DFT results

crystal & symmetry & case & theory & remark & result \\
\hline
4H-silicon carbide & - & molybdenum interstitial defect, direction-averaged, 4H stacking, uncharged defect & PBEsol (partly with r2SCAN force constants) + T-matrix and Boltzmann transport & the same calculation in r2SCAN missed its lab check; from a small supercell, whose images affect the defect strongly; the force constants are rough & lattice thermal conductivity at 300 K (1e17 defects/cm³) 423 W/(m K); lattice thermal conductivity at 300 K (1e18 defects/cm³) 406 W/(m K); lattice thermal conductivity at 300 K (1e19 defects/cm³) 307 W/(m K); lattice thermal conductivity at 300 K (1e20 defects/cm³) 141 W/(m K) \\
a-SiO2 with OH coverage of 4.1 nm⁻² & - & surface O atom (bonded to Si, and to Ga of the adsorbate; level with the adsorbate-free surface's top heavy atom; one of 2 alike) beside the adsorbed product of the step O-H* + O-GaEt2* → (O)2GaEt* + C2H6 (earlier: GaEt3 binds at O-H and loses Et as C2H6), coverage = 0.69/nm2 & HSE06 ΔSCF on r2SCAN+rVV10 geometries & its lab check passed, but had no case like this; one small patch, and a learned potential made the glass; the surface is metastable, as it has a lower form; the product may have lower forms & core-level O 1s binding energy (from the vacuum level of the adsorbate-free surface, calibrated to one measured line) 537.28 eV; core-level O 1s binding-energy shift (relative to the substrate's own line) -0.89 eV \\
O3 adsorbed on fluorinated monoclinic ZrO2(-111), with 18.0 F per nm² & - & coverage 0.75 per nm², intact & RPBE-D3//r2SCAN+rVV10 & not checked against measurements; the surface is metastable, as it has a lower form & adsorption energy (negative if bound) -0.07 eV \\
La,Al-codoped polar orthorhombic (Pca2_1) ZrO2 with La on 3.12% and Al on 3.12% of the cation sites and compensating vacancies on 1.56% of the O sites & - & cell and ions relaxed to zero stress, single Zr30LaAlO63 SQS cell & HSE06 & not checked against measurements & lattice constant a 5.267 Å; lattice constant b 5.050 Å; lattice constant c 5.104 Å \\
reaction Ru(EtCp)(dmpd)* → Ru(EtCp)* + dmpd* on Ru(0001) precovered with 0.6 (EtCp) per nm² & - & 1.59 nm² cell, dmpd: 2,4-dimethylpentadienyl & rev-vdW-DF2 & this method missed its lab check on clean surfaces' barriers; only an estimate, as no saddle converged; the clean surface's value is doubtful & energy of the transition state less that on the clean surface, both relative to the gas 0.33 eV \\
a free-standing (210) film of 19 cation layers cut from rock salt (Fm-3m) MgO & - & bare & one-shot HSE06 on r2SCAN+rVV10 orbitals and geometries & not checked against measurements; the k-mesh can miss a band edge & electron affinity (from the bulk band edge, mean of both faces) -0.18 eV \\
wz-AlN with a cation-site Er concentration of 4.17% & - & cell and ions relaxed to zero stress, one Al46Er2N48 SQS cell, single ferroelectric domain & r2SCAN+rVV10 & not checked against measurements & elastic constant C11 384 GPa; elastic constant C12 140 GPa; elastic constant C13 112 GPa; elastic constant C33 357 GPa; elastic constant C44 115 GPa \\
mixed OH- and H-terminated Ge(100)-(2×1), one of each on every dimer, OH all on one side of the dimer row & - & reaction O-H* + Ti(OiPr)4 → O-Ti(OiPr)3* + iPrOH (first ligand exchange), 1.28 nm² simulation cell & r2SCAN+rVV10 & - & length of the new Ti-O bond in the product 1.81 Å \\
one Re atom on free-standing pristine monolayer 1H-MoS2 & - & - & RPBE on r2SCAN+rVV10 geometries & the same calculation in r2SCAN+rVV10 missed its lab check; a second code binds it more weakly; a lower state that displaces an atom of the sheet isn't counted & binding energy (at its deepest site, against the free atom, positive if bound) 1.79 eV \\
N2O on the unhydroxylated, clean rutile SnO2(110) slab & - & 0.78 intact molecules per nm² & r2SCAN+rVV10 & - & net Bader charge on the adsorbate 0.04 e; vacuum level shift on adsorption -0.46 eV \\
HfO2:(Ca,Nb) in the polar Pca2₁ phase, on 3.12% and 6.25% of cation sites respectively & - & cell and ions relaxed to zero stress, single Hf29Nb2CaO64 SQS cell & PBEsol & not checked against measurements & lattice constant a 5.231 Å; lattice constant b 5.016 Å; lattice constant c 5.044 Å \\
one Ga atom on suspended single-layer 1H-WSe2 containing one W vacancy & - & - & HSE06+rVV10 on r2SCAN+rVV10 geometries & the same calculation in r2SCAN+rVV10 missed its lab check & binding energy (at its deepest site, against the free atom, positive if bound) 5.52 eV; energy relative to an adatom on the pristine sheet (at its deepest site) -4.62 eV \\
gaseous MgClI & - & name: chloroiodomagnesium & ωB97M-V//ωB97X-D3(BJ) & not checked against measurements & adiabatic ionization energy 9.62 eV; vertical electron affinity 0.47 eV; adiabatic electron affinity 1.09 eV; anion vertical detachment energy 1.80 eV \\
solid Mo(C11H14)(CO)3 (C11H14 has SMILES CC1Cc2ccccc2C1C) & - & molecular crystal, space group P212121, 4 formula units per primitive cell, hypothetical packing copied from the Cr analogue & r2SCAN+rVV10//rev-vdW-DF2 & the same calculation in rev-vdW-DF2 missed its lab check on differences between like compounds & static sublimation energy (no vibrations) 126.4 kJ/mol; sublimation enthalpy at 298 K (estimated as the static energy minus 2RT) 121.5 kJ/mol \\
gas-phase reaction e + Ir(NH3) → Ir⁺ + NH3 + 2e & - & - & ωB97M-V//ωB97X-D3(BJ) & not checked against measurements; a ground state's spin is unsure & thermochemical threshold energy at 0 K 9.85 eV \\
gas-phase ion-pair process e⁻ + MgH(NH2) → MgH⁺ + NH2⁻ + e⁻ & - & - & B2GP-PLYP-D3(BJ)//ωB97X-D3(BJ) & not checked against measurements & thermochemical threshold energy at 0 K 9.91 eV \\
the gas-phase dissociation Te(SiH3)Cl → TeCl + SiH3 & - & - & B2GP-PLYP-D3(BJ)//ωB97X-D3(BJ) & not checked against measurements & bond dissociation energy at 0 K 2.52 eV \\
the gas-phase reaction Zr(OMe)4 + H2S → Zr(OMe)3(SH) + MeOH & - & - & ωB97M(2)//PBE0-D3(BJ) & not checked against measurements & reaction enthalpy at 298 K 34.8 kJ/mol \\
antipolar HfO2 (orthorhombic, Pbca, No. 61) with site occupancies of 6.25% Ta (cation) and 3.12% N (anion) & - & cell and ions relaxed to zero stress, single Hf30Ta2O62N2 SQS cell & r2SCAN & not checked against measurements & energy relative to the polar Pca21 phase -14.4 meV per formula unit \\
the gas-phase dissociative ionization e⁻ + AuMe2 → AuMe + CH3⁺ + 2 e⁻ & - & - & ωB97M-V//ωB97X-D3(BJ) & not checked against measurements & thermochemical threshold energy at 0 K 10.82 eV \\
gaseous AsBr2 & - & name: arsenic dibromide & CCSD(T)//ωB97X-D3(BJ) & not checked against measurements & vertical ionization energy 8.44 eV; adiabatic ionization energy 8.38 eV; vertical electron affinity 1.72 eV \\
amorphous InGaZnO4 quenched at 3 K/ps & - & O atom (bonded to 2 Ga and 1 Zn at 1.84 to 2.04 Å), pristine, quenched model 4 & LAK on r2SCAN geometries & such values missed their lab check; a learned potential made the glass & quadrupole coupling C_Q of ¹⁷O 4.82 MHz \\
SiHCl3 on Si(111) terminated by one CH3 group per surface Si atom & - & 0.87 intact molecules per nm² & r2SCAN+rVV10 & not checked against measurements & adsorption energy (negative if bound) -0.31 eV \\
self-trapped holes (a peroxide at charge +2) in amorphous In-Ga-Zn oxide (In:Ga:Zn = 5:1:3) & - & on atoms within a few Å of an O site at the top of the valence band, originally bonded to Zn at 1.90 Å, Zn at 1.94 Å, Zn at 1.95 Å, In at 2.64 Å & HSE06 (relaxed in HSE06) & a learned potential made the glass; not checked against measurements, and a related check on crystals missed; one site in one model & effective correlation energy U -0.38 eV \\
CH3CH2CH2_ads → CH3CHCH2_ads + H_ads on silicon-terminated tetragonal WSi2(112) & - & - & harmonic transition-state theory on RPBE//rev-vdW-DF2 & the barrier may be too low, as DFT didn't follow the whole path & log10 of the forward rate constant in s⁻¹ (200 °C) -5.2; log10 of the forward rate constant in s⁻¹ (300 °C) -1.9; log10 of the forward rate constant in s⁻¹ (400 °C) 0.4; log10 of the backward rate constant in s⁻¹ (300 °C, per site at unit coverages) 0.9 \\
gas-phase reaction Sb(NH2)3 → Sb(NH2)2 + NH2 & - & - & ωB97M(2)//PBE0-D3(BJ) & not checked against measurements & bond dissociation enthalpy at 298 K 295.8 kJ/mol \\
SiCl2F2 adsorbed on RhSi(011) (MnP type, b < a < c setting) with Si termination & - & - & rev-vdW-DF2 & this method missed its lab check on binding energies & harmonic free energy of adsorption at 10 Pa (200 °C) 0.83 eV; harmonic free energy of adsorption at 10 Pa (300 °C) 1.06 eV; harmonic free energy of adsorption at 10 Pa (400 °C) 1.30 eV \\
Ni3Sn & Pmmn, No. 59 & relaxed using the r2SCAN functional, a the shortest axis and b the longest & HSE06 + Boltzmann transport with a constant mean free path & the same calculation in r2SCAN missed its lab check; the mean Hall coefficient's sign depends on the scattering that is assumed & ordinary weak-field Hall coefficient at 295 K (negative if electron-like) (field along a) 0.015 ×10⁻¹⁰ m³/C; ordinary weak-field Hall coefficient at 295 K (negative if electron-like) (field along b) -1.49 ×10⁻¹⁰ m³/C; ordinary weak-field Hall coefficient at 295 K (negative if electron-like) (field along c) 0.434 ×10⁻¹⁰ m³/C; ordinary weak-field Hall coefficient at 295 K (negative if electron-like) (averaged over directions) -0.346 ×10⁻¹⁰ m³/C \\
an extra Si atom in amorphous Ta4N5 & - & relaxed from the largest voids, mean over sites & PBEsol on r2SCAN geometries & the same calculation in r2SCAN missed its lab check; a learned potential made the glass; the glass settled further at some sites; single hops understate the barrier to diffusion & barrier of the easiest single hop 0.92 eV; solution energy at the easiest hop's saddle (against bulk Si) 1.15 eV \\
wurtzite aluminum nitride & - & substitutional strontium on the aluminum site, q = -1, defect density 1×10²⁰ cm⁻³, without phonon-carrier scattering, orientational average & r2SCAN + T-matrix and Boltzmann transport & this method missed its lab check on dopants that give free carriers; the defect's scattering is probably a little low & lattice thermal conductivity at 300 K (free paths limited by boundaries to 20 nm) 27.2 W/(m K); lattice thermal conductivity at 300 K (free paths limited by boundaries to 100 nm) 53.3 W/(m K); lattice thermal conductivity at 300 K (free paths limited by boundaries to 1000 nm) 77.7 W/(m K) \\
isolated neutral He–Ti atom pair & - & lowest state found, referenced to the free atoms & scalar-relativistic Hartree-Fock & not checked against measurements & interaction energy (1.2 Å apart) 7.074 eV; interaction energy (1.3 Å apart) 4.863 eV; interaction energy (1.4 Å apart) 3.396 eV; interaction energy (1.5 Å apart) 2.449 eV; interaction energy (1.6 Å apart) 1.862 eV; interaction energy (1.8 Å apart) 1.236 eV \\
a-Al2O3 surface, no adsorbates & - & reaction Al(Me2amd)* + H(Me2amd)(g) → Al(Me2amd)2* + H* (on O) (Me2amd = N,N'-dimethylacetamidinate) at a top Al atom (originally bonded to 3 O), in-plane supercell area: 1.11 nm2 & ωB97M-V//r2SCAN+rVV10 & not checked against measurements; a state may be metastable; crowded by its periodic images; one patch of a glass that a learned potential made & reaction energy of the ligand's uptake -1.45 eV \\